{"formula": "Sn_5 cluster on β-Si3N4(10-10) with 4.5 NH2 and 4.5 NH groups per nm²", "case": "adsorption only, no surface reaction", "xc": "r²SCAN+rVV10", "remark": "this method missed its lab check", "energy difference between heaped or upright and flat-lying structures (former minus latter) [eV]": -1.15}
{"formula": "4H-SiC", "sg": "P63mc", "case": "Cl on C's site next to Ti on Si's site, 4H polytype, charge +1, spin 1, on the quasi-cubic site of C and the quasi-cubic site of Si, about Cs symmetry, nucleus: Si with 4 C at 1.88 to 1.90 Å, 5.68 Å from the atom with the most spin", "xc": "DD-PBE0 on HSE06 geometries", "remark": "the ground state is unsure; the isotropic part lacks core polarization", "Fermi-contact hyperfine coupling a for silicon-29 [MHz]": -43.4, "b(²⁹Si) (A∥ = a + 2b) [MHz]": -0.98}